[DFT (r2SCAN)] amorphous oxide of In and Ga in the atomic ratio 1:2, 12 non-hydroxyl O atoms (those within 4 Å of the defect) at interstitial H (charge +1; as a hydroxyl; nearest metals Ga at 2.4 Å, In at 2.6 Å, Ga at 3.1 Å, Ga at 3.2 Å and In at 3.2 Å) (remark: not checked against measurements; a learned potential made the glass; includes a lasting rearrangement of the glass; without the cell's charged background, about 0.2 eV higher per unit of positive charge): average defect-induced change in the initial-state O 1s binding energy of the same atoms = 0.00 eV